{"compound": "RhRuVGe", "space_group": "I-4m2", "method": "r²SCAN", "reflectivity for light of wavelength 450 nm [%]": 62, "reflectivity for light of wavelength 550 nm [%]": 59, "reflectivity for light of wavelength 633 nm [%]": 56, "reflectivity for light of wavelength 650 nm [%]": 56}